Task: estimate the r2SCAN+rVV10 result for a C atom (in CH3O3S; bonded to 3 H and S) of the adsorbed product of the step OH* + MeSO3H → O3SMe* + H2O on hydroxylated MgO(111) surface with 13.1 bridging OH groups per nm² (coverage 1.09 per nm²) (remark: the product may have lower forms).
Answer: d_C-H 1.09 Å, d_C-S 1.77 Å and height above the topmost non-hydrogen atom of the adsorbate-free surface 2.6 Å

Task: estimate the HSE06 ΔSCF on r2SCAN+rVV10 geometries result for a surface Zr atom (bonded to 7 O; 2.0 Å below the surface's top heavy atom; one of 6 alike) of hydroxylated monoclinic ZrO2(-111), with 4.5 bridging OH per nm² (remark: its lab check passed, but had no case like this; less sure for a transition metal in a compound).
Answer: ΔE_B(Zr 3d5/2) relative to the substrate line 0.14 eV

Q: What does ωB97M-V//ωB97X-D3(BJ) give for gaseous Fe(acac)2 (name: bis(acetylacetonato)iron)?
A: The GS spin multiplicity is 5.

Q: What does r2SCAN+rVV10 give for wz-GaN with a cation-site Sc concentration of 58.3% (stress-free, one quasi-random Sc28Ga20N48 cell, single domain) (remark: not checked against measurements)?
A: The stress-form piezoelectric constant (e33) is 4.03 C m⁻², the stress-form piezoelectric constant (e31) is -0.80 C m⁻², the stress-form piezoelectric constant (e15) is -0.11 C m⁻² and the piezoelectric stress constant e31,f of a clamped thin film is -5.49 C m⁻².

Q: What does HSE06 on r2SCAN geometries give for an O atom (bonded to 3 Ga and 1 Zn at 1.91 to 2.06 Å) in amorphous InGaZnO4 (a-InGaZnO4) (defect-free, quenched sample 2) (remark: such values missed their lab check; a learned potential made the glass)?
A: The nuclear quadrupole coupling constant C_Q of ¹⁷O is -2.96 MHz.

Task: estimate the B2GP-PLYP-D3(BJ)//ωB97X-D3(BJ) result for the gas-phase dissociative ionization e⁻ + Ta(SH)2 → Ta(SH)⁺ + SH + 2 e⁻ (remark: not checked against measurements; a ground state's spin is unsure; spin-contaminated).
Answer: thermodynamic threshold energy at 0 K 11.15 eV

Q: What does DFT (r2SCAN) give for an O atom (neighbours Ga at 1.83 Å (which has 5 O), Ga at 1.88 Å (4 O), In at 2.14 Å (6 O); 2.69 Å from the defect) at interstitial H (charge -1; as H on metal; nearest metals Zn at 1.7 Å, Ga at 1.9 Å, Zn at 2.6 Å, Ga at 2.9 Å and In at 3.0 Å) in amorphous In-Ga-Zn oxide (In:Ga:Zn = 1:2:1) (remark: such values missed their lab check; a learned potential made the glass; usually not the lowest form at this charge; includes a lasting rearrangement of the glass)?
A: The nuclear quadrupole coupling constant C_Q of ¹⁷O is 3.50 MHz and the asymmetry parameter η of the electric field gradient tensor is 0.83.

Task: estimate the r2SCAN+rVV10 result for the reaction [C5H7O2]* + HfCl4 → Cl* + [C5H7O2]HfCl3* at a full inhibitor layer of acetylacetone (enol) (bound by Hacac → C5H7O2* + ½ H2; 3.4 per nm²) on clean (100) surface of TiN (1.78 nm² cell) (remark: an unconfirmed saddle).
Answer: Bader charge of the reacting Ti atom at the transition state 1.92 e, Bader charge of the reacting O atom at the transition state -1.20 e, Bader charge of the reacting Hf atom at the transition state 2.33 e and Bader charge of the reacting Cl atom at the transition state -0.70 e

Task: estimate the r2SCAN+rVV10//rev-vdW-DF2 result for the reaction Mo(C6H6)2(g) + 4 O3(g) → Mo(s) + C6H6(g) + 6 CO2(g) + 3 H2(g) (remark: this method missed its lab check, putting depositions too far uphill).
Answer: reaction energy (electronic) -31.83 eV, reaction free energy ΔG(T = 200 °C, p_i = 1 bar for each gas) -35.31 eV, reaction free energy ΔG(T = 300 °C, p_i = 1 bar for each gas) -35.97 eV and reaction free energy ΔG(T = 400 °C, p_i = 1 bar for each gas) -36.64 eV

Task: estimate the ωB97M(2)//PBE0-D3(BJ) result for the gas-phase reaction ReF2 → ReF + F (remark: a ground state's spin is unsure).
Answer: DH_298 (bond dissociation enthalpy) 543.3 kJ/mol

Q: What does transition-state theory on optB88-vdW//r2SCAN+rVV10 give for the reaction W(CO)6 → WC6O6* (in which the surface's Si-N bond parts) on NH2/NH-terminated amorphous Si3N4 (4.3 NH2/nm², 4.3 NH/nm²) (1.16 nm² cell, gas at 10 Pa) (remark: r2SCAN+rVV10 missed its lab check on sticking probabilities; its edge-sharing tetrahedra may be unusually reactive; one patch of a glass that a learned potential made; the product can fall back, so it assumes a further step that takes 1 s; the slab has a lower form)?
A: The log10 of the net rate per site in s⁻¹ at 150 °C, ignoring competing reactions is -8.3, the log10 of the net rate per site in s⁻¹ at 250 °C, ignoring competing reactions is -7.0, the log10 of the net rate per site in s⁻¹ at 350 °C, ignoring competing reactions is -6.5 and the log10 of the net rate per site in s⁻¹ at 450 °C, ignoring competing reactions is -7.4.

Q: What does PBEsol + Boltzmann transport with a constant relaxation time give for LuAuAl (P-62m) (r2SCAN structure) (remark: the same calculation in r2SCAN missed its lab check on Hall coefficients for a constant mean free path; so anisotropic that a polycrystal's value can lie far from the mean)?
A: The 295 K ordinary Hall coeff. (low field, B along a, − for electrons, + for holes) is 3.84 ×10⁻¹⁰ m³/C, the low-field ordinary Hall coefficient R_H at 295 K for B ∥ c is 14.5 ×10⁻¹⁰ m³/C and the orientationally averaged weak-field ordinary Hall coefficient at 295 K is 7.38 ×10⁻¹⁰ m³/C.

Q: What does ωB97M-V//ωB97X-D3(BJ) give for the gas-phase dissociation nPrSH⁺ → CH3CH2CHSH⁺ + H (parent molecule: 1-propanethiol) (remark: not checked against measurements)?
A: The ΔE of dissociation at 0 K is 1.58 eV.

Q: What does ωB97M-V/SMD//B3LYP-D4 give for the second transition state in the aqueous cleavage of the Ga-O bond of Ga(OH)2(H2O)-OIn(OH)2(H2O) (a cluster model of an oxide of In, Ga, Zn or Sn, such as IGZO or ITO) by H2O2 (keeping its O-O bond) (3 further explicit waters, etchant at 1 mol/L, a path on which the metal first binds the new group; at this point: Ga-O breaks)?
A: The WBI(Ga–O_leaving) is 0.15, the q_IAO(central Ga) is 1.32 e and the partial charge on the leaving oxygen from intrinsic atomic orbital analysis is -0.87 e.

Task: estimate the r2SCAN+rVV10//rev-vdW-DF2 result for surface-bound Ta(N(CH3)2) on Al3Ta (110), Al-terminated (remark: the same calculation in rev-vdW-DF2 missed its lab check).
Answer: energy of formation from Ta(s), CH4(g), NH3(g) and H2(g) 2.65 eV

Task: estimate the PBE0-D3(BJ)//ωB97X-D3(BJ) result for the gas-phase dissociative ionization e⁻ + SiCl3(OSiMe3) → SiCl2(OSiMe3)⁺ + Cl + 2 e⁻ (remark: not checked against measurements).
Answer: thermodynamic threshold energy at 0 K 11.74 eV

Q: What does B2GP-PLYP-D3(BJ)//ωB97X-D3(BJ) give for the dissociation of gaseous InCl2(NiPr2) into InCl2 and NiPr2 (remark: not checked against measurements)?
A: The D_0 is 2.51 eV.

Q: What does DFT (r2SCAN) give for a Pt atom (bonded to 12 Pt at 2.74 to 2.83 Å; 4.6 Å into the electrode from the electrode's outer plane) in a stack of a-HfO2 with Pt(111) top and bottom electrodes (remark: one small model of the interface; the stack has a lower, rebuilt form)?
A: The ground-state Bader charge of Pt is 0.02 e.

Task: estimate the optB88-vdW on rev-vdW-DF2 geometries result for an ordered monolayer of the carboxylic acid C3H6O2 (R-COOH → RCOO* + H*, R = ethyl, H* on a surface anion) on uncoated Cu2O(111) substrate (3.23 molecules per nm², 1 per cell) (remark: not checked against measurements; a non-stoichiometric surface may be more stable; protons moved, so the layer isn't quite the equation's product; includes a rearrangement of the surface).
Answer: reaction energy per molecule relative to the uncoated surface and gas-phase molecules (negative = favorable) -1.81 eV

Task: estimate the r2SCAN ΔSCF on r2SCAN+rVV10 geometries result for an O atom (in Cl3MoO; bonded to Mo) of the adsorbed product of the step O-H* + MoOCl4 → O-MoOCl3* + HCl on hydroxylated monoclinic HfO2(-111) surface (2.3 terminal OH/nm², 2.3 bridging OH/nm²) (coverage 0.76 per nm²) (remark: its lab check passed, but had no case like this; the product may have lower forms).
Answer: initial-state contribution to the O 1s core-level shift relative to the substrate peak 1.28 eV

Task: estimate the HSE06 on r2SCAN geometries result for a Zn atom (with a share of the trapped electrons; neighbours O at 2.02, 2.04 and 2.11 Å; nearest metal In at 2.65 Å; 3.28 Å from the defect) at interstitial H (charge -1; as a hydroxyl; nearest metals In at 2.5 Å, Zn at 2.6 Å, In at 2.7 Å, In at 2.9 Å and In at 2.9 Å) in amorphous In-Zn-O with In:Zn = 2:1 (remark: such values missed their lab check; a learned potential made the glass; it may ionize in a larger cell; metals trap two of the electrons, and in HSE06 such forms are almost never as stable as charge +1; includes a lasting rearrangement of the glass; the sign means little, as η is near 1).
Answer: ⁶⁷Zn C_Q 14.9 MHz and asymmetry parameter η of the electric field gradient tensor 0.91

Task: estimate the ωB97M-V//ωB97X-D3(BJ) result for the fragmentation of gaseous IrF⁺ to Ir⁺ and neutral F (remark: not checked against measurements; unsure, as CCSD(T) disagrees; includes a large, rough spin-orbit shift; a ground state's spin is unsure).
Answer: ΔE of dissociation at 0 K 3.70 eV

Q: What does r2SCAN + T-matrix and Boltzmann transport give for the point defect Co_Si in 4H-silicon carbide (P6_3mc) (4H polytype, hexagonal (h) Si site, charge +1, no free-carrier scattering, averaged over directions) (remark: this method missed its lab check on dopants that give free carriers; the defect's scattering is probably a little low)?
A: The defect concentration for a 10% reduction in lattice thermal conductivity at room temperature is 6.8e+18 cm⁻³ and the defect concentration for a 50% reduction in lattice thermal conductivity at room temperature is 1.3e+20 cm⁻³.

Q: What does rev-vdW-DF2 give for interstitial vanadium inside the layer in free-standing monolayer 2H-MoSe2 (remark: not checked against measurements)?
A: The binding energy of the free neutral atom to the sheet (positive if bound) is 2.80 eV.